Ti₂AlSi₃ (space group Amm2); DFT (r2SCAN); interband part of Im ε(ω) at a photon energy of 0.5 eV 47; interband part of Im ε(ω) at a photon energy of 0.75 eV 32; interband part of Im ε(ω) at a photon energy of 1 eV 23; interband part of Im ε(ω) at a photon energy of 1.25 eV 24; interband part of Im ε(ω) at a photon energy of 1.5 eV 21; interband part of Im ε(ω) at a photon energy of 2 eV 22
Sc₂Ir₂Ga₃ (space group C2/m); DFT (r2SCAN); interband part of Im ε(ω) at a photon energy of 3 eV 15; interband part of Im ε(ω) at a photon energy of 5 eV 9.4
MgVO(AsO₄) (space group P2₁2₁2₁); DFT (r2SCAN); absolute value of the nuclear quadrupole coupling constant of vanadium 12.3 MHz; highest-frequency V NQR line 2.62 MHz; electric field gradient Vzz at As 5.46 ×10²¹ V/m²; ηQ(As) 0.78; absolute value of the nuclear quadrupole coupling constant of arsenic 41.1 MHz; highest-frequency As NQR line 22.6 MHz
Cu₂MnCl₆ (space group P2₁/c); r2SCAN+U; average atomic basin volume of copper from Bader analysis 11.2 Å3; average atomic basin volume of manganese from Bader analysis 11.4 Å3; average atomic basin volume of chlorine from Bader analysis 26.5 Å3
CuSeF (space group Pmn21); hybrid DFT (HSE06); calculated E_gap 0.00 eV
FrGaP (space group Immm); r2SCAN+rVV10; gallium 4s occupation number per atom 1.1; barycentre of the filled part of the Ga 4s band referenced to the Fermi energy -6.96 eV; gallium 4p occupation number per atom 2.0; phosphorus 3p occupation number per atom 4.1; barycentre of the filled part of the P 3p band referenced to the Fermi energy -2.19 eV
Fe₂Pt₃Zn (space group P4/mmm); DFT (r2SCAN); bulk modulus B0 211 GPa
Cu2Ge2AsP3 (space group C2); DFT (r2SCAN); DOS at EF 0.50 per eV per atom
KNa₂AsS₄ (space group I4̄2m); r2SCAN+rVV10; absolute value of the nuclear quadrupole coupling constant of sodium 3.94 MHz; highest-frequency Na NQR line 1.97 MHz; electric field gradient Vzz at As 0.70 ×10²¹ V/m²; ηQ(As) 0.00; absolute value of the nuclear quadrupole coupling constant of arsenic 5.25 MHz; highest-frequency As NQR line 2.63 MHz
Cs2Cu2USe4 (space group C2/m); r2SCAN+rVV10; electric field gradient Vzz at Cs -9.24 ×10²¹ V/m²; ηQ(Cs) 0.02; absolute value of the nuclear quadrupole coupling constant of cesium 0.766 MHz; highest-frequency Cs NQR line 0.164 MHz; electric field gradient Vzz at Cu -1.45 ×10²¹ V/m²; ηQ(Cu) 0.64
Nd₂(C₃H₂O₆)₃·6H₂O (space group R32); r2SCAN+rVV10; H–O nearest-neighbor distance 0.97 Å; C–O nearest-neighbor distance 1.25 Å; Nd–O nearest-neighbor distance 2.42 Å
CsTc(O₂)₂NCl (space group P2₁2₁2₁); DFT (r2SCAN); closest O–O contact distance 1.42 Å; Tc–N nearest-neighbor distance 1.61 Å; Tc–Cl nearest-neighbor distance 2.36 Å; Cs–O nearest-neighbor distance 3.12 Å
Ni₁₄CuGe (space group Amm2); DFT (r2SCAN); germanium 4p occupation number per atom 3.2; barycentre of the filled part of the Ge 4p band referenced to the Fermi energy -5.14 eV
EuHfP2 (space group R-3m); DFT (r2SCAN); magnetic moment per atom 0.00 μB per atom
BiAu₅S₄ (space group P1̄); DFT (r2SCAN); formation energy per atom -0.09 eV atom⁻¹
Li4Cd2Sn (space group R-3m); DFT (r2SCAN); interband part of Im ε(ω) at a photon energy of 3 eV 15; interband part of Im ε(ω) at a photon energy of 5 eV 3.8